DFT results

## Ba5O15Ta4 [P-3m1]
hybrid DFT (HSE06) results
net magnetic moment μ: 0.00 μB/atom

## O7Pt2Rh3 [P3], compare: mixture
BEEF-vdW against the same mixture relaxed again results
reaction energy for formation from competing phases with the BEEF-vdW functional: 110 meV/atom

## Ac2FeAlO6 [P4/mbm]
r2SCAN+U results
ρ_calc: 8.68 g/cm^3
energy relative to competing phases: 10 meV/atom

## As3Au5Ge2 [P-1]
r2SCAN+rVV10 results
ρ_calc: 10.98 g/cm^3
energy relative to competing phases: 14 meV/atom
cohesive energy of the solid: 3.69 eV atom⁻¹
density of states at the Fermi energy: 0.18 per eV per atom

## Fe2O5V [C2/c]
r2SCAN+U results
theoretical bandgap: 1.33 eV

## Cu3S3TlZn [Pmm2]
AFQMC on cohesion (with the RPA's size correction) results
auxiliary-field QMC cohesive energy E_coh: 3.38 eV atom⁻¹
correlation fraction of the cohesive energy (E_coh^corr/E_coh): 52 %

## Cr4LuSi2(110) [Pnnm]
DFT (r2SCAN) results
γ_surf: 1.85 J m-2

## CoSiTe4 [P2/m]
r2SCAN+rVV10 results
atomic volume: 25.0 A^3/atom